Calculated properties

Task: estimate the AMSET without the carriers' screening of phonons (r²SCAN's bands fitted to HSE06's, with spin-orbit coupling) result for LaGaTe$_2$ [R$\bar{3}$m, no. 166] (temperature: 900, bands: hse06, carriers: electrons, doping: 19).
Answer: Seebeck coefficient calculated with AMSET at 900 K and an electron concentration of 10¹⁹ cm⁻³ -469 μV/K, peak n-type thermoelectric power factor S²σ at 900 K from AMSET 14.9 μW/(cm K²), (S²σ)_max along the best-performing axis (n-type, T = 900 K, AMSET) 19.5 μW/(cm K²), best-to-worst-axis S²σ ratio at 900 K from AMSET, at the electron concentration that maximizes the best-axis S²σ 3.5 and zT_max (n-type, 900 K, assumed κ$_{lat}$) 0.82

Q: What does r²SCANh give for MgZnSnO$_4$ [Imma, no. 74]?
A: The ε$_∞$ is 3.49, the lowest zone-centre optical mode frequency is 119 1/cm and the highest Γ-point phonon frequency including LO–TO splitting is 712 1/cm.

Task: estimate the r²SCAN+rVV10 result for Cu3AsSe4 [I-42m].
Answer: incompressibility 72 GPa

Q: What does r²SCAN give for ZnO [F-43m]?
A: The net spin moment is 0.00 Bohr magnetons per atom.
Experimentally, ZnO (P63mc) has a saturation moment per atom of 0.0045 μB (298 K, defect-induced, 480 nm sputtered oxygen-tuned film; thicker films diamagnetic, SQUID magnetometry).

Q: What does r²SCAN give for Fe$_2$SiS$_4$ [Pnma, no. 62]?
A: The incompressibility is 70 GPa.

Task: estimate the r²SCAN result for Y$_5$Ru$_2$O$_{12}$ [C2/m, no. 12].
Answer: net spin moment 0.00 Bohr magnetons per atom

Q: What does r²SCAN give for α-SrTa$_2$O$_6$?
A: The heat of formation is -3.30 eV/atom.

Task: estimate the r²SCAN result for Ga4As3N [P-43m].
Answer: atomic volume 19.4 Å^3/atom

Task: estimate the AMSET without the carriers' screening of phonons (r²SCAN's bands fitted to HSE06's, with spin-orbit coupling) result for Zn2TeS [I-42d] (temperature: 600, bands: hse06, carriers: holes, doping: 19).
Answer: μ$_h$ (AMSET, 600 K) 13 cm²/Vs, AMSET hole mobility along the second-best axis at 600 K 11 cm²/Vs, polar optical phonon (POP) fraction of intrinsic hole scattering at 600 K 96 %, polar optical phonon scattering rate of holes in the pure crystal at 600 K 147.0 per ps, hole mobility at p = 10¹⁹ cm⁻³ and 600 K (AMSET) 11 cm²/Vs and σ (p = 10¹⁹ cm⁻³, 600 K, AMSET) 18 S/cm

Q: What does r²SCAN give for ilmenite NaBiO3 [R-3] (temperature: 600, carriers: holes, doping: 19)?
A: The AMSET input longitudinal modulus is 110 GPa.

Q: What does r²SCAN give for the (0001) surface plane of 1T-SiS$_2$?
A: The surface formation energy is 0.03 J/m^2.

Q: What does r²SCAN+rVV10 give for ScPdGe [P$\bar{6}$2m, no. 189]?
A: The net spin moment is 0.00 Bohr magnetons per atom.

Task: estimate the r²SCAN+rVV10 result for Sc2InS [R-3m].
Answer: density 4.76 g/cm^3, signed distance to the hull of all other phases (positive above) 27 meV per atom, atomization energy per atom 4.86 eV/atom and DOS at E$_F$ 0.49 per eV per atom

Task: estimate the r²SCAN result for Nb4FeSi [P4/mcc].
Answer: incompressibility 187 GPa

Task: estimate the r²SCAN result for KTa3O8 [P21/c].
Answer: density 7.55 g/cm^3, signed distance to the hull of all other phases (positive above) 56 meV per atom and atomization energy per atom 6.94 eV/atom

Q: What does r²SCAN give for TiNb3C4 [Cmmm]?
A: The photon-energy span of the hyperbolic band is 0.00 eV, the C* is 4, the CIE L* is 66.7, the red–green coordinate a* is 4, the CIE 1976 colour parameter b* is 1 and the smallest principal plasma frequency ħω_p is 6.37 eV.